1. single titanium adatom on platinum (111) subjected to 3% in-plane biaxial compression: transition-state theory on r²SCAN+rVV10 (remark: not checked against measurements; the program warned about an electronic state; only a scale, as the barrier is under 3 kT) per-path rate constant for hopping in the lowest-barrier direction at 400 °C 2.6e+11 s⁻¹
2. a single Co adatom on Ta(110) with Si in a quarter of its top layer: transition-state theory on r²SCAN+rVV10 (remark: not checked against measurements; the adatom is metastable, as it's lower once it enters or rearranges the surface; probably depends on the cell's size; the added element's arrangement is assumed) per-path rate constant for hopping in the lowest-barrier direction at 25 °C 6.9e-09 s⁻¹, per-path rate constant for hopping in the lowest-barrier direction at 100 °C 0.00012 s⁻¹, per-path rate constant for hopping in the lowest-barrier direction at 250 °C 7.6 s⁻¹, per-path rate constant for hopping in the lowest-barrier direction at 400 °C 3600 s⁻¹
3. a single Ag adatom on Cu(100) under 3% of biaxial compression: transition-state theory on RPBE with r²SCAN+rVV10's prefactor (remark: not checked against measurements) per-path rate constant for hopping in the lowest-barrier direction at 25 °C 2.4e+07 s⁻¹, per-path rate constant for hopping in the lowest-barrier direction at 100 °C 2.4e+08 s⁻¹, per-path rate constant for hopping in the lowest-barrier direction at 250 °C 3.2e+09 s⁻¹, per-path rate constant for hopping in the lowest-barrier direction at 400 °C 1.4e+10 s⁻¹
4. single titanium adatom on ruthenium (0001) subjected to 1.5% in-plane biaxial compression: transition-state theory on r²SCAN+rVV10 (remark: not checked against measurements) per-path rate constant for hopping in the lowest-barrier direction at 25 °C 940000 s⁻¹, per-path rate constant for hopping in the lowest-barrier direction at 100 °C 2e+07 s⁻¹, per-path rate constant for hopping in the lowest-barrier direction at 250 °C 6.3e+08 s⁻¹, per-path rate constant for hopping in the lowest-barrier direction at 400 °C 4.3e+09 s⁻¹
5. single copper adatom on titanium (0001) subjected to 3% in-plane biaxial compression: transition-state theory on PBEsol (remark: not checked against measurements; the program warned about an electronic state; the clean slab's structure differs between functionals; only a scale, as the barrier is under 3 kT) per-path rate constant for hopping in the lowest-barrier direction at 25 °C 2.6e+11 s⁻¹, per-path rate constant for hopping in the lowest-barrier direction at 100 °C 3.8e+11 s⁻¹, per-path rate constant for hopping in the lowest-barrier direction at 250 °C 5.9e+11 s⁻¹, per-path rate constant for hopping in the lowest-barrier direction at 400 °C 7.5e+11 s⁻¹
6. isolated Cu adatom on one Ru layer pseudomorphic with W(110): transition-state theory on RPBE with PBEsol's prefactor (remark: not checked against measurements; the clean slab's structure differs between functionals; the added element's arrangement is assumed) per-path rate constant for hopping in the lowest-barrier direction at 25 °C 34000 s⁻¹, per-path rate constant for hopping in the lowest-barrier direction at 100 °C 1.4e+06 s⁻¹, per-path rate constant for hopping in the lowest-barrier direction at 250 °C 1e+08 s⁻¹, per-path rate constant for hopping in the lowest-barrier direction at 400 °C 1.1e+09 s⁻¹
7. single Na adatom on monolayer MoTe2: transition-state theory on rev-vdW-DF2 with r²SCAN+rVV10's prefactor (remark: the same calculation in r2SCAN+rVV10 missed its lab check on barriers; only a scale, as the barrier is under 3 kT) per-path rate constant for hopping in the lowest-barrier direction at 25 °C 1.4e+11 s⁻¹, per-path rate constant for hopping in the lowest-barrier direction at 100 °C 2.3e+11 s⁻¹, per-path rate constant for hopping in the lowest-barrier direction at 250 °C 4.2e+11 s⁻¹, per-path rate constant for hopping in the lowest-barrier direction at 400 °C 5.9e+11 s⁻¹
8. single Hf adatom on bare Ti-terminated TiN(111): transition-state theory on RPBE with rev-vdW-DF2's prefactor (remark: the same calculation in r2SCAN+rVV10 missed its lab check on barriers; the program warned about an electronic state; the slab's magnetism may be an artefact) per-path rate constant for hopping in the lowest-barrier direction at 25 °C 3.8e+09 s⁻¹, per-path rate constant for hopping in the lowest-barrier direction at 100 °C 1.2e+10 s⁻¹, per-path rate constant for hopping in the lowest-barrier direction at 250 °C 4.4e+10 s⁻¹
9. lone Ta ad-atom on Pd(111): transition-state theory on r²SCAN+rVV10 (remark: this method missed its lab check on barriers; the slab's magnetism may be an artefact; the prefactor is assumed, and may be tenfold off; only a scale, as the barrier is under 3 kT) per-path rate constant for hopping in the lowest-barrier direction at 25 °C 3.5e+11 s⁻¹, per-path rate constant for hopping in the lowest-barrier direction at 100 °C 7.8e+11 s⁻¹, per-path rate constant for hopping in the lowest-barrier direction at 250 °C 2.1e+12 s⁻¹, per-path rate constant for hopping in the lowest-barrier direction at 400 °C 3.9e+12 s⁻¹
10. lone Hf ad-atom on Zn(0001): transition-state theory on RPBE with r²SCAN+rVV10's prefactor (remark: the same calculation in r2SCAN+rVV10 missed its lab check on barriers) per-path rate constant for hopping in the lowest-barrier direction at 25 °C 0.0052 s⁻¹, per-path rate constant for hopping in the lowest-barrier direction at 100 °C 5.0 s⁻¹, per-path rate constant for hopping in the lowest-barrier direction at 250 °C 13000 s⁻¹, per-path rate constant for hopping in the lowest-barrier direction at 400 °C 990000 s⁻¹
11. Na/H/Si(100)-(2×1) (single Na adatom, one H per dimer atom): transition-state theory on PBEsol with r²SCAN+rVV10's prefactor (remark: the same calculation in r2SCAN+rVV10 missed its lab check on barriers; only a scale, as the barrier is under 3 kT) per-path rate constant for hopping in the lowest-barrier direction at 25 °C 1.5e+11 s⁻¹, per-path rate constant for hopping in the lowest-barrier direction at 100 °C 2.1e+11 s⁻¹, per-path rate constant for hopping in the lowest-barrier direction at 250 °C 3.1e+11 s⁻¹, per-path rate constant for hopping in the lowest-barrier direction at 400 °C 3.9e+11 s⁻¹
12. lone Ta ad-atom on Rh(100): transition-state theory on PBEsol with r²SCAN+rVV10's prefactor (remark: the same calculation in r2SCAN+rVV10 missed its lab check on barriers; the adatom is metastable, as it's lower once it enters or rearranges the surface) per-path rate constant for hopping in the lowest-barrier direction at 25 °C 2e-11 s⁻¹, per-path rate constant for hopping in the lowest-barrier direction at 100 °C 8.4e-07 s⁻¹, per-path rate constant for hopping in the lowest-barrier direction at 250 °C 0.15 s⁻¹, per-path rate constant for hopping in the lowest-barrier direction at 400 °C 130 s⁻¹
13. a single H adatom on Ag(100): transition-state theory on RPBE with r²SCAN+rVV10's prefactor (remark: the same calculation in r2SCAN+rVV10 missed its lab check on barriers; only a scale, as the barrier is under 3 kT) per-path rate constant for hopping in the lowest-barrier direction at 25 °C 2.6e+11 s⁻¹, per-path rate constant for hopping in the lowest-barrier direction at 100 °C 4.3e+11 s⁻¹, per-path rate constant for hopping in the lowest-barrier direction at 250 °C 7.3e+11 s⁻¹, per-path rate constant for hopping in the lowest-barrier direction at 400 °C 9.2e+11 s⁻¹
14. a single Al adatom on bare TiC(100): transition-state theory on RPBE with r²SCAN+rVV10's prefactor (remark: the same calculation in r2SCAN+rVV10 missed its lab check on barriers) per-path rate constant for hopping in the lowest-barrier direction at 25 °C 240000 s⁻¹, per-path rate constant for hopping in the lowest-barrier direction at 100 °C 6e+06 s⁻¹, per-path rate constant for hopping in the lowest-barrier direction at 250 °C 2.4e+08 s⁻¹, per-path rate constant for hopping in the lowest-barrier direction at 400 °C 1.8e+09 s⁻¹
15. isolated W adatom on one Pt layer pseudomorphic with Ir(111): transition-state theory on RPBE (remark: not checked against measurements; the added element's arrangement is assumed; the prefactor is assumed, and may be tenfold off) per-path rate constant for hopping in the lowest-barrier direction at 25 °C 9.1e+07 s⁻¹, per-path rate constant for hopping in the lowest-barrier direction at 100 °C 1.1e+09 s⁻¹, per-path rate constant for hopping in the lowest-barrier direction at 250 °C 1.9e+10 s⁻¹, per-path rate constant for hopping in the lowest-barrier direction at 400 °C 1e+11 s⁻¹
16. a single Rh adatom on monolayer h-BN: transition-state theory on rev-vdW-DF2 with r²SCAN+rVV10's prefactor (remark: the same calculation in r2SCAN+rVV10 missed its lab check on barriers; only a scale, as the barrier is under 3 kT) per-path rate constant for hopping in the lowest-barrier direction at 25 °C 1.7e+11 s⁻¹, per-path rate constant for hopping in the lowest-barrier direction at 100 °C 2.6e+11 s⁻¹, per-path rate constant for hopping in the lowest-barrier direction at 250 °C 4e+11 s⁻¹, per-path rate constant for hopping in the lowest-barrier direction at 400 °C 5e+11 s⁻¹
17. single Zn adatom on θ-TaN(0001) where NH fills every position of the next N: transition-state theory on rev-vdW-DF2 (remark: the same calculation in r2SCAN+rVV10 missed its lab check on barriers; an idealized termination; the prefactor is assumed, and may be tenfold off; only a scale, as the barrier is under 3 kT) per-path rate constant for hopping in the lowest-barrier direction at 25 °C 4.2e+12 s⁻¹, per-path rate constant for hopping in the lowest-barrier direction at 100 °C 5.7e+12 s⁻¹, per-path rate constant for hopping in the lowest-barrier direction at 250 °C 8.7e+12 s⁻¹, per-path rate constant for hopping in the lowest-barrier direction at 400 °C 1.2e+13 s⁻¹
18. a single Pt adatom on Co(0001) under 3% of biaxial tension: transition-state theory on RPBE (remark: not checked against measurements) per-path rate constant for hopping in the lowest-barrier direction at 25 °C 3.2e+09 s⁻¹, per-path rate constant for hopping in the lowest-barrier direction at 100 °C 1.1e+10 s⁻¹, per-path rate constant for hopping in the lowest-barrier direction at 250 °C 4.7e+10 s⁻¹
19. Al on C(111) diamond fully capped with H (one per top C atom), single-adatom limit: transition-state theory on rev-vdW-DF2 (remark: the same calculation in r2SCAN+rVV10 missed its lab check on barriers; the search for paths was incomplete; a lower point lies beside this saddle; the prefactor is assumed, and may be tenfold off; only a scale, as the barrier is under 3 kT) per-path rate constant for hopping in the lowest-barrier direction at 25 °C 4.9e+12 s⁻¹, per-path rate constant for hopping in the lowest-barrier direction at 100 °C 6.5e+12 s⁻¹, per-path rate constant for hopping in the lowest-barrier direction at 250 °C 9.5e+12 s⁻¹, per-path rate constant for hopping in the lowest-barrier direction at 400 °C 1.3e+13 s⁻¹
20. O_1 on clean GaN(10-10): transition-state theory on rev-vdW-DF2 with r²SCAN+rVV10's prefactor (remark: the same calculation in r2SCAN+rVV10 missed its lab check on barriers; the program warned about an electronic state) per-path rate constant for hopping in the lowest-barrier direction at 25 °C 1.4e-10 s⁻¹, per-path rate constant for hopping in the lowest-barrier direction at 100 °C 6.4e-06 s⁻¹, per-path rate constant for hopping in the lowest-barrier direction at 250 °C 1.4 s⁻¹, per-path rate constant for hopping in the lowest-barrier direction at 400 °C 1300 s⁻¹
21. one Al adatom on Al(111) with substitutional Ga at x = 0.25 in the first atomic layer: transition-state theory on RPBE with r²SCAN+rVV10's prefactor (remark: not checked against measurements; the added element's arrangement is assumed; only a scale, as the barrier is under 3 kT) per-path rate constant for hopping in the lowest-barrier direction at 250 °C 2.3e+11 s⁻¹, per-path rate constant for hopping in the lowest-barrier direction at 400 °C 4.1e+11 s⁻¹
22. a single V adatom on 4H-SiC(0001), with one H on each top Si atom: transition-state theory on r²SCAN+rVV10 (remark: this method missed its lab check on barriers; only a scale, as the barrier is under 3 kT) per-path rate constant for hopping in the lowest-barrier direction at 400 °C 5.2e+11 s⁻¹
23. lone Cl ad-atom on Au(111): transition-state theory on r²SCAN+rVV10 (remark: this method missed its lab check on barriers; only a scale, as the barrier is under 3 kT) per-path rate constant for hopping in the lowest-barrier direction at 25 °C 2.4e+11 s⁻¹, per-path rate constant for hopping in the lowest-barrier direction at 100 °C 3.7e+11 s⁻¹, per-path rate constant for hopping in the lowest-barrier direction at 250 °C 6e+11 s⁻¹, per-path rate constant for hopping in the lowest-barrier direction at 400 °C 7.9e+11 s⁻¹
24. one sulfur atom adsorbed on a 1T-phase HfS2 monolayer: transition-state theory on rev-vdW-DF2 with r²SCAN+rVV10's prefactor (remark: the same calculation in r2SCAN+rVV10 missed its lab check on barriers) per-path rate constant for hopping in the lowest-barrier direction at 25 °C 6600 s⁻¹, per-path rate constant for hopping in the lowest-barrier direction at 100 °C 470000 s⁻¹, per-path rate constant for hopping in the lowest-barrier direction at 250 °C 6.1e+07 s⁻¹, per-path rate constant for hopping in the lowest-barrier direction at 400 °C 9e+08 s⁻¹